Calculated properties

According to HSE06 on r2SCAN geometries, an In atom (neighbours O at 2.02, 2.03, 2.05, 2.21 and 2.44 Å; nearest metal Ga at 3.14 Å; 4.86 Å from the defect) at an O vacancy (charge +1; the missing O was bonded to 2 In and 2 Ga; nearest metals Ga at 1.9 Å, In at 2.1 Å, Ga at 2.5 Å, In at 2.6 Å and Ga at 3.4 Å) in a-InGaZnO₄ at a low density of 5.53 g/cm³ (remark: not checked against measurements; a learned potential made the glass; this method's Ga and In couplings were 30 to 70% too small in two measured radicals; the isotropic part lacks core polarization; this form is never the stable one in HSE06) has an A_iso(¹¹⁵In) of 119 MHz, a ¹¹⁵In A-tensor principal value (smallest by absolute value) of 116 MHz, a second-strongest principal hyperfine coupling to the indium-115 nucleus of 116 MHz and an A_max(¹¹⁵In) (hyperfine principal value of largest magnitude) of 125 MHz.